DFT results

Rb<sub>3</sub>NaCr<sub>2</sub>Br<sub>9</sub> in P-3m1, no. 164 by r2SCAN+U+rVV10 -> electron density-of-states effective mass 0.50 m₀, N<sub>c</sub> at room temperature 9e+18 cm^-3, spacing of the two lowest conduction bands in the spin channel of the CBM 0.20 eV, separation between the spin-up and spin-down conduction band minima 2.36 eV, m<sub>h</sub> 2.1 m₀, density-of-states mass m<sub>d</sub>* for holes 3.7 m₀
KSrInCl<sub>6</sub> in P-31c, no. 163 by r2SCAN+rVV10 -> electron density-of-states effective mass 0.94 m₀, N<sub>c</sub> at room temperature 2.3e+19 cm^-3, splitting between the lowest and second-lowest conduction bands 0.14 eV, m<sub>h</sub> 8.2 m₀, density-of-states mass m<sub>d</sub>* for holes 23 m₀, effective valence band density of states (300 K) 2.7e+21 cm^-3
Cs<sub>2</sub>Zn(SO<sub>4</sub>)<sub>2</sub>·6H<sub>2</sub>O in P2<sub>1</sub>/c, no. 14 by r2SCAN -> electron density-of-states effective mass 0.50 m₀, N<sub>c</sub> at room temperature 9e+18 cm^-3, splitting between the lowest and second-lowest conduction bands 0.81 eV, m<sub>h</sub> 25 m₀, density-of-states mass m<sub>d</sub>* for holes 20 m₀, effective valence band density of states (300 K) 2.3e+21 cm^-3
TlSbBr<sub>4</sub> in C2/c, no. 15 by r2SCAN+rVV10 -> electron density-of-states effective mass 1.6 m₀, N<sub>c</sub> at room temperature 5.1e+19 cm^-3, splitting between the lowest and second-lowest conduction bands 0.41 eV, m<sub>h</sub> 1.4 m₀, density-of-states mass m<sub>d</sub>* for holes 3.5 m₀, effective valence band density of states (300 K) 1.6e+20 cm^-3
NaAgS<sub>5</sub> in P2/c, no. 13 by r2SCAN+rVV10 -> electron density-of-states effective mass 0.71 m₀, N<sub>c</sub> at room temperature 1.5e+19 cm^-3, splitting between the lowest and second-lowest conduction bands 0.46 eV, m<sub>h</sub> 1.7 m₀, density-of-states mass m<sub>d</sub>* for holes 2.4 m₀, effective valence band density of states (300 K) 9.5e+19 cm^-3
sulvanite-type Cu<sub>3</sub>TaS<sub>4</sub> in P-43m, no. 215 by r2SCAN -> electron density-of-states effective mass 2.9 m₀, N<sub>c</sub> at room temperature 1.3e+20 cm^-3, splitting between the lowest and second-lowest conduction bands 0.46 eV, m<sub>h</sub> 0.99 m₀, density-of-states mass m<sub>d</sub>* for holes 2.3 m₀, effective valence band density of states (300 K) 8.7e+19 cm^-3
Na2PmHoS4 in P2/m by r2SCAN -> electron density-of-states effective mass 0.95 m₀, N<sub>c</sub> at room temperature 2.3e+19 cm^-3, splitting between the lowest and second-lowest conduction bands 0.04 eV, m<sub>h</sub> 1.2 m₀, density-of-states mass m<sub>d</sub>* for holes 2.4 m₀, effective valence band density of states (300 K) 9.1e+19 cm^-3
SrAl4O7 in C2/c by r2SCAN -> electron density-of-states effective mass 0.44 m₀, N<sub>c</sub> at room temperature 7.2e+18 cm^-3, splitting between the lowest and second-lowest conduction bands 2.40 eV, m<sub>h</sub> 2.1 m₀, density-of-states mass m<sub>d</sub>* for holes 6.6 m₀, effective valence band density of states (300 K) 4.2e+20 cm^-3
In<sub>2</sub>F<sub>3</sub> in C2/m, no. 12 by r2SCAN -> electron density-of-states effective mass 0.67 m₀, N<sub>c</sub> at room temperature 1.4e+19 cm^-3, splitting between the lowest and second-lowest conduction bands 2.01 eV, m<sub>h</sub> 0.87 m₀, density-of-states mass m<sub>d</sub>* for holes 1.3 m₀, effective valence band density of states (300 K) 3.9e+19 cm^-3
Ca<sub>2</sub>SnBr<sub>6</sub> in P-31m, no. 162 by r2SCAN+rVV10 -> electron density-of-states effective mass 1.8 m₀, N<sub>c</sub> at room temperature 6e+19 cm^-3, splitting between the lowest and second-lowest conduction bands 0.44 eV, m<sub>h</sub> 1.2 m₀, density-of-states mass m<sub>d</sub>* for holes 1.2 m₀, effective valence band density of states (300 K) 3.2e+19 cm^-3
C<sub>11</sub>H<sub>10</sub>N<sub>2</sub> in P-1, no. 2 by r2SCAN+rVV10 -> electron density-of-states effective mass 6.7 m₀, N<sub>c</sub> at room temperature 4.4e+20 cm^-3, splitting between the lowest and second-lowest conduction bands 0.13 eV, m<sub>h</sub> 4.2 m₀, density-of-states mass m<sub>d</sub>* for holes 7.8 m₀, effective valence band density of states (300 K) 5.5e+20 cm^-3
CsBaVF<sub>6</sub> in Imma, no. 74 by r2SCAN+U -> electron density-of-states effective mass 28 m₀, N<sub>c</sub> at room temperature 3.7e+21 cm^-3, spacing of the two lowest conduction bands in the spin channel of the CBM 1.21 eV, m<sub>h</sub> 39 m₀, density-of-states mass m<sub>d</sub>* for holes 26 m₀, effective valence band density of states (300 K) 3.2e+21 cm^-3
Ga2Te2S in Cc by r2SCAN+rVV10 -> electron density-of-states effective mass 0.53 m₀, N<sub>c</sub> at room temperature 9.7e+18 cm^-3, splitting between the lowest and second-lowest conduction bands 0.22 eV, m<sub>h</sub> 0.96 m₀, density-of-states mass m<sub>d</sub>* for holes 1.1 m₀, effective valence band density of states (300 K) 2.8e+19 cm^-3
CsTlGeBr<sub>2</sub>Cl<sub>2</sub> in I4mm, no. 107 by r2SCAN+rVV10 -> electron density-of-states effective mass 1.0 m₀, N<sub>c</sub> at room temperature 2.5e+19 cm^-3, splitting between the lowest and second-lowest conduction bands 0.00 eV, m<sub>h</sub> 0.22 m₀, density-of-states mass m<sub>d</sub>* for holes 0.72 m₀, effective valence band density of states (300 K) 1.5e+19 cm^-3
Cs<sub>2</sub>CaCrI<sub>6</sub> in C2/m, no. 12 by r2SCAN+U+rVV10 -> electron density-of-states effective mass 5.2 m₀, N<sub>c</sub> at room temperature 2.9e+20 cm^-3, spacing of the two lowest conduction bands in the spin channel of the CBM 2.03 eV, m<sub>h</sub> 3.8 m₀, density-of-states mass m<sub>d</sub>* for holes 4.1 m₀, effective valence band density of states (300 K) 2.1e+20 cm^-3
AlTiO3 in P1 by r2SCAN+U -> electron density-of-states effective mass 7.9 m₀, N<sub>c</sub> at room temperature 5.5e+20 cm^-3, spacing of the two lowest conduction bands in the spin channel of the CBM 0.31 eV, m<sub>h</sub> 5.6 m₀, density-of-states mass m<sub>d</sub>* for holes 7.6 m₀, effective valence band density of states (300 K) 5.3e+20 cm^-3